- orthorhombic Ir3 Mg1 (#44), -2.25% biaxial strain in the (001) plane: HSE06 calculated bandgap 0.00 eV
- zinc-blende InP (#216), +3.6% shear strain between [110] and [001]: HSE06 calculated bandgap 1.26 eV; vs expt.: unstrained InP (zinc blende, F-43m): band gap = 1.34 eV (300 K)
- monoclinic C1 Ga3 Ge1 N3 (#6): mBEEF calculated bandgap 2.46 eV
- orthorhombic HgO, +2% biaxial strain in the (001) plane, other dimensions held: HSE06+D3 calculated bandgap 2.58 eV; vs expt.: unstrained HgO (Pnma): band gap = 2.15 eV (300 K)
- double perovskite MgLa₂GeO₆: PBE0 calculated bandgap 6.86 eV
- rhombohedral Cd3 Mg2 S3 Se2 (#160): HSE03 calculated bandgap 1.74 eV
- KScS2 (P-3m1): SCAN calculated bandgap 2.22 eV
- trigonal Ba1 O6 S1 W1 (#143): RS-DDH calculated bandgap 5.77 eV
- HfZrVN2 (R3m): HSEsol calculated bandgap 0.00 eV
- hexagonal Al1 Cd1 Y1 (#194): HSE06 calculated bandgap 0.00 eV
- orthorhombic As2 Ca1 Cs1 Rb1 Sr1 (#25): r2SCAN calculated bandgap 1.48 eV
- MgCd3Te4 (I-42m): LDA calculated bandgap 0.84 eV